Calculated properties

Formula & Space group & System & Method & Total spin magnetic moment of the cell [μB] & Largest atomic spin magnetic moment [μB] \\
\hline
AcCN2F & No. 11 & B-for-C substitution (B_{C}), sublattice concentration 1/6 & r²SCAN & 1 & 0.256 \\